Calculated properties

Calculations on Al substituting for Co at the Σ9 (221)[1-10] symmetric tilt grain boundary in fluorite CoSi2 (0.79 solute atoms per nm²) with r2SCAN meta-GGA yield a shortest Al-Si distance of 2.42 Å, a shortest Al-Co distance of 2.42 Å, a Bader charge of the Al solute of 1.98 e and an expansion normal to the boundary, relative to the clean one of 0.04 Å.